Simulation summary

compound & case & theory & C 2p AO contribution to the excess-electron MO (rearranged anion) [%] & S 3p AO contribution to the excess-electron MO (rearranged anion) [%] & Cu 3d AO contribution to the excess-electron MO (rearranged anion) [%] & Cl 3p AO contribution to the excess-electron MO (rearranged anion) [%] & RMS orbital radius r_rms of the additional electron in the rearranged negative ion [Å] \\
\hline
gaseous CuCl(SMe2) & name: chloro(dimethyl sulfide)copper & ωB97M-V//ωB97X-D3(BJ) & 34 & 26 & 25 & 8 & 2.0 \\